{"formula": "tetragonal Ga4 La9", "sg": "I4/m", "xc": "r²SCAN", "Ga 4p electron count per atom (filled states)": 2.1, "occupied Ga 4p band center relative to the Fermi level [eV]": -1.40}
{"formula": "orthorhombic Cu4 Hf2 Sc1 Si4", "sg": "Immm", "xc": "r²SCAN", "R at λ = 450 nm [%]": 50, "R at λ = 550 nm [%]": 49, "R at λ = 633 nm [%]": 51, "R at λ = 650 nm [%]": 51}
{"formula": "monoclinic Mn2 Se8 Zr3", "sg": "C2/m", "xc": "r2SCAN+rVV10", "Néel temperature [K]": 44, "T_MFA [K]": 65, "paramagnetic Curie–Weiss temperature [K]": -76, "bandwidth of the spin-wave dispersion [meV]": 7.3, "maximum spin wave speed c_max [km/s]": 5.4, "lowest magnon velocity [km/s]": 1.6}
{"formula": "cubic Fe1 Hf2 Rh1", "sg": "Fm3̄m", "xc": "r²SCAN", "largest local spin moment inside an integration sphere [μ_B]": 1.68}